Simulation summary

Compound; Symmetry; Case; Theory; Remark; Result
amorphous indium gallium zinc oxide with an atomic ratio of In:Ga:Zn = 4:1:1; -; "In atom (bonded to 5 O; 3.63 Å from the defect) at an O vacancy holding one H (charge -1; as H on metal; the missing O was bonded to 3 In and 1 Ga; nearest metals In at 1.6 Å, In at 1.7 Å, In at 2.5 Å, In at 3.3 Å and In at 3.4 Å)"; r²SCAN; "such values missed their lab check, which had only other elements; a learned potential made the glass; it may ionize in a larger cell; metals trap two of the electrons, and in HSE06 such forms are almost never as stable as charge +1"; "quadrupole coupling C_Q of ¹¹⁵In -178 MHz; field-gradient asymmetry η 0.51"
L21 CuNi₂Sn; -; r2SCAN structure; HSE06; the lattice has imaginary phonons at 295 K in one or more functionals; product ρλ of resistivity and mean free path (constant mean free path) 7.09 ×10⁻¹⁶ Ω m²
6-atom indium nucleus on the surface of monolayer MoS₂; -; lowest flat-lying form; r²SCAN+rVV10; -; "shortest In-In distance within the cluster 2.98 Å; shortest distance to a surface S atom 2.71 Å; net Bader charge on the cluster 1.07 e; net Hirshfeld spin moment on the cluster 0.0 μB; adhesion energy against the free cluster frozen in this shape (positive if bound) 2.83 eV"
decomposition of adsorbed RhH(CO)₄ to adsorbed RhH(CO)₃ and adsorbed CO on the Rh(111) surface; -; -; harmonic transition-state theory on rev-vdW-DF2; "this method missed its lab check on barriers; the barrier may be far too high, as the path may not begin at the reactant's lowest pose; it probably has a faster way to split"; "log10 of the backward rate constant in s⁻¹ (300 °C, per site at unit coverages) 0.5; log10 of the reaction probability per collision from the gas (300 °C) 0.0"
CoH(PF₃)* dissociation to Co(PF₃)* + H* on the CoSi(100) surface exposing both Co and Si; -; -; harmonic transition-state theory on optB88-vdW//rev-vdW-DF2; the same calculation in rev-vdW-DF2 missed its lab check on barriers; "log10 of the forward rate constant in s⁻¹ (200 °C) 8.5; log10 of the forward rate constant in s⁻¹ (300 °C) 9.3; log10 of the forward rate constant in s⁻¹ (400 °C) 10.0; log10 of the backward rate constant in s⁻¹ (300 °C, per site at unit coverages) 13.1"
(2×2)-O_fcc/Ir(111) at θ_O = 0.25; -; Al atom (bonded to 2 C and Cl, and to O of the surface) of intact adsorbed AlMe2Cl, coverage 0.98 per nm²; RPBE ΔSCF on r²SCAN+rVV10 geometries; "not checked against measurements; at best metastable, as a reacted form is lower"; core-level Al 2p3/2 binding-energy shift (relative to Al bonded to 2 C and Cl in gaseous AlMe2Cl, after adding the adsorbate-free surface's work function) -2.20 eV
tetragonal MoSi₂ (moly disilicide); I4/mmm, tetragonal; (102) surface, outer planes as cut: Si/Mo/Si/Si at depths of 0.0/0.4/0.9/1.2 Å, axes: 3.2 × 3.2 × 7.9 Å; optB88-vdW//rev-vdW-DF2; not checked against measurements; surface energy 2.29 J/m²
the gas-phase reaction SiH2F2 → SiHF2 + H; -; -; a collision-limit estimate on PBE0-D3(BJ) with Lindemann falloff; not checked against measurements; log10 of an upper bound on the rate constant in s⁻¹ (300 °C, in 100 Pa of N2) -20.2
wurtzite-type AlN with lithium substituted on 4.17% and hafnium on 8.33% of the cation sites; -; stress-free, one quasi-random Al42Hf4Li2N48 cell; GGA-PBEsol; -; longitudinal sound speed along c at open circuit 8.91 km/s
bare RuAl(110); -; "surface Al atom (bonded to 6 Ru and 3 Al, and to 2 Si of the adsorbate; level with the adsorbate-free surface's top heavy atom) beside reacted trisilylamine (split into H4NSi3 (on Al and Ru) and 5 × H (on Ru)), coverage 1.00 per nm²"; PBEsol ΔSCF on r²SCAN+rVV10 geometries; "its lab check passed, but had no case like this; its calibration, in a metal, may not carry over; other products may be lower"; core-level Al 2p3/2 binding energy (from the Fermi level, calibrated to one measured line) 72.21 eV
gaseous MoO2Cl2(OH2); -; name: aquadichlorodioxomolybdenum; binary-encounter-Bethe (BEB) theory on Hartree-Fock orbitals with an ωB97M-V threshold; "not checked against measurements; Hartree-Fock's electronic state may differ from DFT's"; "total electron-impact ionization cross section at 12 eV 0.0462 Å²; total electron-impact ionization cross section at 15 eV 0.880 Å²; total electron-impact ionization cross section at 20 eV 3.64 Å²; total electron-impact ionization cross section at 30 eV 8.11 Å²; total electron-impact ionization cross section at 50 eV 12.3 Å²; total electron-impact ionization cross section at 70 eV 13.6 Å²"
the gas-phase reaction WOI2 → WOI + I; -; -; CCSD(T)//PBE0-D3(BJ); not checked against measurements; reaction enthalpy at 298 K 319.4 kJ/mol
amorphous oxide of Ga and Zn in the atomic ratio 2:1; -; "O atom (neighbours Ga at 1.84 Å (which has 4 O), Ga at 1.84 Å (3 O), Zn at 1.96 Å (4 O); 2.39 Å from the defect) at an O vacancy holding one H (charge -1; as H on metal; the missing O was bonded to 3 Ga; nearest metals Ga at 1.8 Å, Ga at 2.4 Å, Ga at 2.5 Å, Ga at 2.6 Å and Zn at 3.0 Å)"; r²SCAN; "such values missed their lab check; a learned potential made the glass; metals trap two of the electrons, and in HSE06 such forms are almost never as stable as charge +1"; "quadrupole coupling C_Q of ¹⁷O 5.38 MHz; field-gradient asymmetry η 0.42"
SiH2(NMe2)2 adsorbed on bare TiN(100); -; coverage 0.86 per nm², intact; vdW-DF2; the same calculation in r2SCAN+rVV10 missed its lab check; adsorption energy (negative if bound) -1.46 eV
Si–N bond cleavage by aqueous OH⁻ in the silicon nitride cluster model Si(NHSiH₃)₃-NH₂; -; 3 further explicit waters, etchant at 1 mol/L, associative path; ωB97M-V/C-PCM//B3LYP-D4; this method missed its lab check; "Gibbs energy of the reactant complex relative to the separated reactants (25 °C) 29.5 kJ/mol; Gibbs energy of the first transition state relative to the separated reactants (Si-O forms, 25 °C) 57.9 kJ/mol; Gibbs energy of the first intermediate relative to the separated reactants (adduct, 25 °C) 30.7 kJ/mol; Gibbs energy of the second transition state relative to the separated reactants (H transfer, 25 °C) 33.7 kJ/mol; Gibbs energy of the second intermediate relative to the separated reactants (adduct, 25 °C) 17.6 kJ/mol; Gibbs energy of the product complex relative to the separated reactants (25 °C) -47.1 kJ/mol"
V single atom on pristine 2D hexagonal bilayer SiO₂, free-standing; -; -; r²SCAN+rVV10; not checked against measurements; barrier to pass through the sheet from where it lands 0.43 eV
Al(CH₃CH(CH₃)O)Cl(ad) → AlCl(ad) + CH₃CH(CH₃)O(ad) (γ-TiAl(110) slab, Al termination); -; -; rev-vdW-DF2; -; "Al-O distance in the transition state (breaking bond) 2.91 Å; magnitude of the transition state's imaginary frequency (rigid slab) 60 cm-1; net Bader charge on the adsorbate in the transition state -1.62 e; zero-point correction to the forward barrier -0.02 eV"
BH₂Br* → BHBr* + H* on Mo(110); -; -; harmonic transition-state theory on rev-vdW-DF2; this method missed its lab check on barriers; "log10 of the forward rate constant in s⁻¹ (200 °C) 8.6; log10 of the forward rate constant in s⁻¹ (300 °C) 9.5; log10 of the forward rate constant in s⁻¹ (400 °C) 10.1; log10 of the backward rate constant in s⁻¹ (300 °C, per site at unit coverages) 8.2; log10 of the reaction probability per collision from the gas (300 °C) 0.0"
bare ruthenium(0001); -; "reaction Hf(NEtMe)4 → Hf(NEtMe)3* + NEtMe* (Hf(NEtMe)4 = tetrakis(ethylmethylamido)hafnium) at a full inhibitor layer of ethanol (bound by EtOH → C2H5O* + ½ H2; 5.7 per nm²), 1.57 nm² cell"; optB88-vdW//r²SCAN+rVV10; "not checked against measurements; an unconfirmed saddle; the inhibitors move aside, over an unknown barrier"; "transition-state energy (relative to the separated reactants) 1.54 eV; activation barrier (from the adsorbed state) 2.47 eV; shift of the transition-state energy by the inhibitor (inhibited less uninhibited surface, each at its best site) 3.85 eV"
zinc-blende GaP; F-43m; vacancy of Ga next to a vacancy of P, charge +1, spin 1/2, about Cs symmetry, nucleus: Ga with 4 P at 2.31 to 2.41 Å, 4.48 Å from the atom with the most spin, mean of 2 alike; r²SCAN on HSE06 geometries; -; net spin on the atom (in its Voronoi cell) -0.001 electrons
Si (elemental silicon); -; Zn(Si)-Fᵢ, charge +1, spin 1, about Cs symmetry, nucleus: Si with 4 Si at 2.34 to 2.36 Å, 5.76 Å from the atom with the most spin; HSE06; "the ground state is unsure; not fully relaxed; sensitive to the k-mesh"; "net spin on the atom (in its Voronoi cell) 0.015 electrons; net s spin on the atom (in its PAW sphere) 0.001 electrons; net p spin on the atom (in its PAW sphere) 0.005 electrons; net d spin on the atom (in its PAW sphere) 0.001 electrons"
amorphous InGaZnO₄ cooled from the melt at 3 K/ps; -; "O atom (neighbours Ga at 1.88 Å (which has 4 O), Ga at 1.88 Å (5 O), In at 2.07 Å (5 O); 3.93 Å from the defect) at an O vacancy (charge 0; the missing O was bonded to 2 In, 1 Ga and 1 Zn; nearest metals Zn at 1.5 Å, In at 1.9 Å, Ga at 2.1 Å, In at 3.0 Å and Ga at 3.6 Å)"; HSE06 on r²SCAN geometries; "such values missed their lab check; a learned potential made the glass; includes a lasting rearrangement of the glass"; "quadrupole coupling C_Q of ¹⁷O 5.71 MHz; field-gradient asymmetry η 0.29"
amorphous oxide of Ga and Zn in the atomic ratio 1:1; -; "O atom (bonded to 2 Ga and 1 Zn; 3.62 Å from the defect) at an O vacancy holding one H (charge -1; as H on metal; the missing O was bonded to 2 Ga and 2 Zn; nearest metals Zn at 1.9 Å, Ga at 2.1 Å, Ga at 2.1 Å, Zn at 2.2 Å and Zn at 3.2 Å)"; r²SCAN; "not checked against measurements; a learned potential made the glass; metals trap two of the electrons, and in HSE06 such forms are almost never as stable as charge +1; without the cell's charged background, about 0.2 eV higher per unit of positive charge; with the core hole its sign may differ"; "initial-state O 1s binding-energy shift (relative to its element's mean in the defect-free film) -0.18 eV; initial-state O 1s binding-energy shift (relative to the same atom without the defect) -0.01 eV"
hydroxylated α-cristobalite SiO₂(101) with 4.9 single silanols per nm²; -; "etch step (*CH2)2(*O)SiF + H(g) → (*CH2)(*O)SiF• + *CH3 (H• breaking the Si-C back bond, from the C side; CH2 in place of two of the site's O neighbours), 1.63 nm² cell"; r²SCAN+rVV10; "this method missed its lab check on barriers; semilocal DFT tends to lower or remove radicals' barriers; the product probably lies well above its usual form"; reverse barrier 1.36 eV